Calculated properties

Compound  Case  Functional  Remark  Energy relative to the polar Pca21 phase [meV per formula unit]
monoclinic (P21/c) ZrO2 with Bi on 6.25% of the cation sites and compensating vacancies on 1.56% of the O sites  stress-free, one quasi-random Zr30Bi2O63 cell  r2SCAN+rVV10  not checked against measurements  -16.7